{"compound": "Gd-doped polar orthorhombic Hf0.5Zr0.5O2 (Pca2₁) with Gd on 12.5% of cation sites and charge-compensating vacancies on 3.12% of O sites", "system": "film orientation (001), biaxial strain -2%, one Hf14Zr14Gd4O62 SQS, switching path: uniform, via Pbcm, oxygen through the cation planes", "method": "HSE06 on r²SCAN+rVV10 geometries", "remark": "not checked against measurements", "energy barrier for polarization reversal [meV per formula unit]": 194.3}
{"compound": "magnesium- and germanium-codoped wurtzite AlN, with 25% and 25% of cation sites occupied, respectively", "system": "fully relaxed, one Al24Mg12Ge12N48 SQS, uniform switching through the layered hexagonal (P6_3/mmc) structure", "method": "r2SCAN", "remark": "not checked against measurements", "energy barrier for polarization reversal [meV per formula unit]": 276.1, "ΔE(reversed − initial), same dopant site occupancy [meV per formula unit]": 13.6, "Ps along c (ΔP/2) [μC/cm2]": 130.3}